Calculated properties

* YScN2 (P4/mmm), +2% uniaxial strain along [110]: LDA elastic strain energy 5.035 meV per atom, applied uniaxial stress (σ > 0 for tension) 6.540 GPa
* MgSc2C2 (P-3m1): rSCAN calculated band-gap energy 0.00 eV
* Zn2PBr, atomically thin sheet, uniaxial strain ε_xx = -0.75%, x ∥ shortest lattice vector: r2SCAN+D3(BJ) (remark: doubtful) E_vac − E_CBM 3.65 eV
* orthorhombic ordered Hf0.5Zr0.5Si (Cmmm): PBE (remark: doubtful) ⟨v_F⟩ 4.366 10⁵ m/s
* Y2GeSiO7 (Cm): PBE (remark: without LO-TO splitting) highest Γ-point phonon frequency 989 1/cm
* RbFe2S3 (Cmcm): PBE D(E) averaged from about 0.4 eV below to about 0.4 eV above E_F 0.630 states/eV per atom, near-E_F spin polarization -9.22 %, largest single-site spin moment (m_max) 0.351 μ_B
* cubic Ru5Cu3 (Im-3m), at 4 GPa: PBEsol cell parameter a 5.880 angstrom, density 11.37 g/cm3, mean nearest-neighbour (NN) spacing 2.546 angstrom, distance from ruthenium to the closest atom in its first coordination shell 2.546 angstrom, distance from Ru to its farthest first-shell neighbor 2.546 angstrom, ΔV/V -1.490 %
* tetragonal WIrO6 (P4/mmm), biaxially strained by -1% in the (100) plane: PET-MAD-S 1.6 (machine-learned potential) elastic strain energy 3.493 meV per atom, average in-plane stress (tensile positive) -4.198 GPa
* orthorhombic Ba3HfTi2O9 (Amm2), uniaxial [001] strain of +2.4%, laterally clamped: r²SCAN elastic strain energy 4.852 meV per atom, applied uniaxial stress (σ > 0 for tension) 5.071 GPa
* tetragonal CrSO6 (I4/mmm), at 7.5 GPa: r²SCAN calculated band-gap energy 0.00 eV
* trigonal Hg6S3Se2Te (P3m1): PET-MAD-S 1.6 (machine-learned potential) C44 11.29 GPa
* tetragonal TaNiAl2 (I-4m2), +2% axial strain in the [110] direction: LDA volume per atom 14.1 A^3/atom
* hexagonal MgZnNF (P-6m2): PBE+D3 enthalpy of formation -1.42 eV/atom
* orthorhombic Tm2CrC2 (Pnma): PBE cell parameter a 6.381 angstrom, unit-cell parameter b 4.970 angstrom, lattice constant c 9.636 angstrom
* monoclinic HfZr2GeO8 (P2/m): PBE enthalpy of formation -2.95 eV/atom
* monoclinic SnCSi2O8 (C2), biaxially strained by -2.25% in the (001) plane: PBEsol electron effective mass m* 0.66 m0